Simulation summary

1. gaseous NbBr4, name: niobium tetrabromide: G0W0@ωB97X-D3(BJ)//ωB97X-D3(BJ) (remark: not checked against measurements) binding energy of occupied level 1, counted from the highest, with levels of like energy grouped 7.8 eV, binding energy of occupied level 2, counted from the highest, with levels of like energy grouped 10.9 eV, binding energy of occupied level 3, counted from the highest, with levels of like energy grouped 11.7 eV, binding energy of occupied level 4, counted from the highest, with levels of like energy grouped 11.9 eV, binding energy of occupied level 5, counted from the highest, with levels of like energy grouped 12.4 eV, binding energy of occupied level 6, counted from the highest, with levels of like energy grouped 12.6 eV